Computed values

Calculations on an O atom (bonded to 4 In; 2.45 Å from the defect) at interstitial H (charge +1; as a hydroxyl; nearest metals In at 2.5 Å, In at 2.6 Å, In at 2.7 Å, In at 2.8 Å and In at 3.2 Å) in amorphous In-Zn oxide (In:Zn = 5:1) with LAK on r2SCAN geometries (remark: such values missed their lab check; a learned potential made the glass; the sign means little, as η is near 1) yield a quadrupole coupling C_Q of ¹⁷O of 1.63 MHz.

With HSE06 on r2SCAN geometries, we obtain for an O atom (of a hydroxyl; neighbours Ga at 1.89 Å (which has 5 O), Ga at 1.99 Å (4 O); H at 0.987 Å; 0.99 Å from the defect) at interstitial H (charge -1; as a hydroxyl; nearest metals Ga at 2.4 Å, Ga at 2.5 Å, Ga at 2.7 Å, Ga at 2.7 Å and Ga at 2.8 Å) in non-crystalline Ga2O3 (remark: such values missed their lab check; a learned potential made the glass; metals trap two of the electrons; the sign means little, as η is near 1) a quadrupole coupling C_Q of ¹⁷O of -5.14 MHz and a field-gradient asymmetry η of 0.93.

Calculations on the Be_B-C_B associate in h-boron nitride (space group P63/mmc) (at the measured lattice, charge -1, spin 1/2, about Cs symmetry, nucleus: B with 3 N at 1.40 to 1.48 Å, 2.54 Å from the atom with the most spin) with DFT-HSE06 (remark: in a test radical the isotropic part was over 25% off the all-electron value) yield a principal ¹¹B hyperfine value (smallest in size) of -0.08 MHz, a principal ¹¹B hyperfine value (middle in size) of 1.77 MHz, a principal ¹¹B hyperfine value (largest in size) of 7.59 MHz and a core-polarization part of the isotropic ¹¹B hyperfine coupling of -3.88 MHz.

With rev-vdW-DF2, we obtain for solid Cr(C12H15N)(CO)3 (C12H15N has SMILES C=CCN1CC(C)c2ccccc21) (molecular crystal, space group P21/c, 4 formula units per primitive cell) a density of 1.463 g/cm³ and a lattice constant along the unique axis of 9.437 Å.

Calculations on W_Al in sapphire (aluminum oxide) (net spin 1 μB at charge -2 and 0 μB at charge -3) with DFT-r2SCAN (remark: one charge is never the lowest (negative U); a lower state was found; such energies were too low in their lab check) yield a vertical photoionization energy (electron release from charge -3) of 2.10 eV and a vertical emission energy if radiative (hole capture at charge -3) of 5.05 eV.

Calculations on a Si atom (bonded to O and 3 C) of intact adsorbed SiMe3(OMe) on bare cubic TaN(100), distorted (coverage 0.65 per nm²) with r2SCAN ΔSCF on r2SCAN+rVV10 geometries (remark: its lab check passed, but had no case like this; the thin slab distorts; the surface is metastable, as it has a lower form; the slab is probably too thin, so it may be 0.4 eV off; at best metastable, as a reacted form is lower; the hole is probably overscreened in this small cell) yield a core-level Si 2p3/2 binding energy (from the Fermi level, calibrated to one measured line) of 102.87 eV.

With DFT-r2SCAN, we obtain for an O atom (bonded to 1 In and 3 Zn; 3.39 Å from the defect) at interstitial H (charge +1; as a hydroxyl; nearest metals In at 2.6 Å, Zn at 2.6 Å, In at 2.6 Å, In at 2.7 Å and In at 3.2 Å) in indium zinc oxide (amorphous, 1 In per 1 Zn) (remark: such values missed their lab check; a learned potential made the glass; the sign means little, as η is near 1) a quadrupole coupling C_Q of ¹⁷O of -2.32 MHz and a field-gradient asymmetry η of 0.96.

Calculations on a Zn atom (bonded to 4 O; 2.09 Å from the defect) at an O vacancy holding one H (charge +1; as H on metal; the missing O was bonded to 5 Zn; nearest metals Zn at 1.9 Å, Zn at 2.0 Å, Zn at 2.1 Å, Zn at 2.4 Å and Zn at 2.5 Å) in indium zinc oxide (amorphous, 1 In per 2 Zn) with LAK on r2SCAN geometries (remark: such values missed their lab check; a learned potential made the glass) yield a quadrupole coupling C_Q of ⁶⁷Zn of 23.3 MHz.

Calculations on the reaction Si2H6* → SiH3SiH2* + H* on Si-terminated tetragonal WSi2(112) precovered with 4.0 N(CH3)2 per nm² (1.24 nm² cell) with r2SCAN+rVV10//rev-vdW-DF2 (remark: the same calculation in rev-vdW-DF2 missed its lab check on clean surfaces' barriers) yield an activation barrier from the adsorbed reactant of 0.62 eV, a reverse activation barrier from the separately adsorbed products of 1.42 eV, an energy of the transition state relative to the gas-phase reactant of 0.27 eV and an energy of the transition state less that on the clean surface, both relative to the gas of 0.35 eV.

With HSE06 at r2SCAN's lattice, we obtain for the Hf_Ge-H_i associate in hexagonal germania (charge +1, C1 symmetry, local vibrational mode: the 3rd highest of 3, mostly of atoms other than the defect's H, in a phonon gap) (remark: its lab check passed, but had no case like this; may lie within the host's longitudinal optical band) a harmonic wavenumber of 653 cm-1.

With DFT-HSE06, we obtain for the In_Si-Ni_i associate in silicon (in its lowest form at each charge) a relaxation volume (charge 0) of 17.8 Å³, a slope of the formation energy with tensile biaxial strain in the (001) plane (charge 0, minimum over orientations) of -157 meV/%, a slope of the formation energy with tensile biaxial strain in the (001) plane (charge 0, maximum over orientations) of -95 meV/%, a slope of the formation energy with tensile strain under uniaxial stress along [110] (charge 0, minimum over orientations) of -82 meV/% and a slope of the formation energy with tensile strain under uniaxial stress along [110] (charge 0, maximum over orientations) of -7 meV/%.

Calculations on a random distribution of Ga on the Cu sublattice of cubic copper (space group Fm-3m) (2.9 per 100 lattice sites, atoms at rest, averaged over directions) with PBEsol + Kubo-Greenwood yield a residual resistivity of 2.9 μΩ cm and a residual resistivity per defect concentration of 1.0 μΩ cm per % of sites.

With HSE06 at r2SCAN's lattice, we obtain for F_Te in cadmium telluride (charge -1, C2v symmetry, local vibrational mode: the 2nd highest of 2) (remark: may lie within the host's longitudinal optical band) a harmonic wavenumber (64-site cell, one k-point) of 164 cm-1.

Calculations on Rh_Zn in zinc(II) oxide (charge +1, spin 1, about C3v symmetry, nucleus: O with 3 Zn at 1.98 Å and 1 Rh at 2.08 Å, 2.08 Å from the atom with the most spin) with r2SCAN on HSE06 geometries (remark: in a test radical the isotropic part was over 25% off the all-electron value) yield an isotropic ¹⁷O hyperfine coupling a of 1.52 MHz and an axial ¹⁷O hyperfine coupling b (A∥ = a + 2b) of 1.36 MHz.

Calculations on the elementary step RuH2(PF3)4* → RuH2(PF3)3* + PF3* on Ru(0001) at an O precoverage of 7.5 nm⁻² (1.59 nm² cell) with RPBE//rev-vdW-DF2 (remark: an adsorbed state may be short-lived; it may split as it lands; an earlier saddle may be higher; further bonds break past the saddle; the reactant is unbound in this method, so this means little) yield an activation barrier from the adsorbed reactant of 0.07 eV.

With PBEsol (partly with r2SCAN force constants) + T-matrix, we obtain for Li on In's site in zinc-blende InAs (space group F-43m) (charge -2) (remark: not checked against measurements; the defect's scattering is probably a little low; a charged defect's resonance can depend on the cell's size; the change in the bonds probably reaches beyond the atoms calculated; the host's gap nearly or wholly closes in this functional) a lowest resonant phonon-scattering frequency (sharp or broad, from the scattering phase shifts) of 2.2 THz.

Calculations on the second transition state in the aqueous cleavage of the Si-Si bond of SiH(OH)2-SiH3 (a cluster model of silicon) by water (helped by NH3) (3 further explicit waters, etchant at 1 mol/L, associative path; at this point: H transfer) with B3LYP-D4/C-PCM yield a Si-Si distance (bond to the leaving group) of 2.355 Å and a magnitude of the imaginary frequency of 808 cm-1.

Calculations on the fourth intermediate in the aqueous cleavage of the Si-N bond of Si(NHSiH3)(NH2)2-NHSiH3 (a cluster model of silicon nitride) by two HF (3 further explicit waters, etchant at 1 mol/L, its parts already together, associative path; at this point: adduct) with ωB97M-V/SMD//B3LYP-D4 yield a Si-N Wiberg bond order (bond to the leaving group) of 0.49, an intrinsic atomic orbital charge on the central Si of 1.80 e and an intrinsic atomic orbital charge on the leaving N of -0.95 e.

With ωB97M-V/C-PCM//B3LYP-D4, we obtain for the aqueous oxidation of the Ge-H bond of GeH(SiH3)2-H (a cluster model of SiGe) by HO2⁻ (3 further explicit waters, etchant at 1 mol/L, one-step oxidation) (remark: this method missed its lab check; probably too high, as this functional overestimates saddles with a long O-O bond) a Gibbs energy of the transition state relative to the separated reactants (Ge-O forms, H-O forms, Ge-H breaks, O-O breaks and H transfer, 25 °C) of 141.9 kJ/mol.

Calculations on cubic niobium mononitride (space group Fm-3m) (under a constant hydrostatic pressure of 8 GPa, in tension along [100], other stresses relaxed, stress and strain counted from the hydrostatic state) with DFT-r2SCAN (remark: in r2SCAN the structure is unstable, or nearly so, even before it's strained) yield a shortest Nb-N distance (among the unstrained crystal's neighbours, at the highest stress) of 2.14 Å and a longest Nb-N distance (among the unstrained crystal's neighbours, at the highest stress) of 2.46 Å.

Calculations on the reaction Mo(CH2CHCH2)Cp(CO)2* → Mo(cyclo[CCHCHCHCH])(CH2CHCH2)(CO)2* + H* on Mo(321) precovered with 10.8 O per nm² (1.67 nm² cell) with harmonic transition-state theory on rev-vdW-DF2 (remark: this method missed its lab check on clean surfaces' barriers; the barrier may be far too high, as the path may not begin at the reactant's lowest pose; any barrier to entering the layer is left out; may be too fast, as any rise to the separated fragments isn't counted) yield a log10 of the reaction probability per collision from the gas (300 °C, if the layer doesn't block it) of -7.1.

With RPBE on r2SCAN geometries, we obtain for vacancy-assisted lanthanum migration in cubic ScAl (space group Pm-3m) (starting from La on Al's site and a vacancy of Al, whose lowest pair has La moved to Sc's site) (remark: not checked against measurements; the whole cell distorts, so it may depend on the cell's size; an upper bound; activation energies built on it missed their lab check) a migration barrier (in all three dimensions) of 2.80 eV and a top of the highest hop in which the guest moves (above the lowest guest-vacancy pair) of 1.87 eV.

With DFT-HSE06, we obtain for an O atom (bonded to 3 Si at 1.71 to 1.87 Å; 2.3 Å from the defect's centre; 0.5 Å into the 4H-SiC from the interface) at a Si vacancy (charge +1; spin moment 1 μB; 2.2 Å into the 4H-SiC from the interface) in a stack of SiO2/4H-SiC(11-20) interface (remark: one small model of the interface; includes a wider rearrangement of the stack; atoms move off their sites) an intrinsic-atomic-orbital (IAO) charge of O (ground state) of -0.82 e.

With DFT-r2SCAN, we obtain for a Zn atom (bonded to 5 O; 3.35 Å from the defect) at interstitial H (charge -1; as H on metal; nearest metals Zn at 1.7 Å, In at 1.9 Å, Zn at 2.5 Å, Ga at 2.9 Å and In at 3.2 Å) in amorphous In-Ga-Zn oxide (In:Ga:Zn = 5:1:3) (remark: such values missed their lab check; a learned potential made the glass; usually not the lowest form at this charge) a quadrupole coupling C_Q of ⁶⁷Zn of 15.4 MHz and a field-gradient asymmetry η of 0.21.

Calculations on an O atom (bonded to 1 Si at 1.58 Å and 1 Hf at 2.06 Å with an angle of 98°; 5.4 Å from the defect's centre; 0.6 Å into the amorphous SiO2 from the interface) at an O vacancy with added H (charge -1; 0.3 Å into the amorphous SiO2 from the interface) in a stack of orthorhombic-phase (100) Hf0.5Zr0.5O2 on top of a-SiO2 with PBEsol ΔSCF on HSE06 geometries (remark: atoms' shifts narrowly missed their lab check; one small model of the interface; the alloy is an ordered stand-in; atoms move off their sites) yield a core-level O 1s binding-energy shift (relative to the same atom without the defect) of -0.16 eV, an initial-state part of the O 1s shift (relative to the same atom without the defect) of -0.18 eV and a final-state (screening) part of the O 1s shift (relative to the same atom without the defect) of 0.02 eV.

Calculations on one impact of a neutral 25 eV Ar atom on α-cristobalite SiO2(101) with 4.9 Cl per nm² (incident along the normal, aimed at a point 0.1 Å from the highest Si atom, on a line that passes 0.79 Å from Cl 1.9 Å above the top and 0.10 Å from Si at the top, slab at 0 K, depths below the host's highest atom, negative above it) with r2SCAN molecular dynamics (remark: one trajectory, not a mean) yield a gain in potential energy (at 357.5 fs) of 10.50 eV.

With BEEF-vdW on rescaled rev-vdW-DF2 geometries, we obtain for substitutional Nb at the Si site 2.1 Å below the Sc-terminated ScSi(010) surface (axes c < a < b, Nb relaxes off the site) (remark: the same calculation in rev-vdW-DF2 missed its lab check on pure metals; a host atom moved far off its site) a substitution energy (Nb taken from solid Nb, Si returned to solid Si) of 2.94 eV and a segregation energy (from the like site 5.4 Å deep, negative if this site is favored) of -0.66 eV.

With RPBE on rescaled r2SCAN geometries, we obtain for a free-standing 3.21 nm thick (001) film of Al3Ti (space group I4/mmm) (D022 structure, 15 atomic layers, both faces Al-terminated, 300 K, current along [010]) (remark: not checked against measurements) a ballistic conductance per width (Fermi level shifted by -0.2 eV) of 20.2 G₀/nm, a ballistic conductance per width (Fermi level shifted by -0.1 eV) of 17.6 G₀/nm, a ballistic conductance per width (Fermi level shifted by +0.1 eV) of 16.2 G₀/nm and a ballistic conductance per width (Fermi level shifted by +0.2 eV) of 15.6 G₀/nm.

With DD-PBE0 on HSE06 geometries, we obtain for the C_N-Zr_Al associate in aluminum nitride (charge +1, spin 1/2, about C3v symmetry, nucleus: Al with 4 N at 1.88 to 1.96 Å, 7.04 Å from the atom with the most spin) (remark: the isotropic part lacks core polarization) an isotropic ²⁷Al hyperfine coupling a of 0.80 MHz and an axial ²⁷Al hyperfine coupling b (A∥ = a + 2b) of 0.40 MHz.

Calculations on the reaction Ga(C2H5)3(g) → Ga(C2H5)2* + C2H5* (dissociative adsorption; Ga(C2H5)2 goes to the P atom and C2H5 to the In atom) at two top atoms that face each other across a trough (bare In and bare P) on clean InP(110) (1.47 nm² cell) with transition-state theory on ωB97M-V//r2SCAN+rVV10 (remark: r2SCAN+rVV10 missed its lab check on barriers) yield a log10 of the rate constant of crossing the barrier in s⁻¹ (from the adsorbed state, 400 °C) of 12.0, a log10 of the rate constant of crossing the barrier in s⁻¹ (from the adsorbed state, 550 °C) of 12.2 and a log10 of the rate constant of crossing the barrier in s⁻¹ (from the adsorbed state, 700 °C) of 12.3.

With harmonic transition-state theory on RPBE//rev-vdW-DF2, we obtain for the reaction Rh(EtCp)(chd)* → Rh(EtCp)* + chd* on Rh(111) precovered with 7.6 O per nm² (1.57 nm² cell, chd: 1,3-cyclohexadiene) (remark: the layer rearranges into a lower form than its reference; includes a transfer of charge that depends on the cell, and is probably overstated; the layer has a lower arrangement that the search missed; counts from the reactant's rearranged layer; the top may be too high, as its layer is in a higher form than the reactant's; the search may have missed a lower arrangement of the layer; DFT didn't follow the whole path; may be too fast, as any rise to the separated fragments isn't counted) a log10 of the forward rate constant in s⁻¹ (200 °C) of -5.4, a log10 of the forward rate constant in s⁻¹ (300 °C) of -2.4 and a log10 of the forward rate constant in s⁻¹ (400 °C) of -0.2.

Calculations on the gas-phase dissociation Sn(tBu)(NMe2)⁺ → Sn(tBu) + NMe2⁺ (rearranged) with ωB97M-V//ωB97X-D3(BJ) (remark: not checked against measurements) yield a dissociation energy at 0 K of 1.38 eV.